DFT results

According to DFT (r2SCAN), ScZnAgF6 [P-31c, #163] (for T = 300 K) has a κ_lat (a axis) of 1.7 W/(m·K), a lattice thermal conductivity κ_l in the b direction of 1.7 W/(m·K) and a κ_lat (c axis) of 0.96 W/(m·K).